Simulation summary

S₂SnSr (R3̄m) | GGA-PBEsol | computed band gap 1.18 eV
Ge₃Mo₄Ti (I4/mmm), fixed TiRu₄Ge₃ cell | BEEF-vdW | computed band gap 0.00 eV
NbO₆VZn (Cm), uniaxially strained by -2% along [100] | r²SCAN | computed band gap 2.52 eV
CaF₆LuNa (P3) | HSE | computed band gap 9.80 eV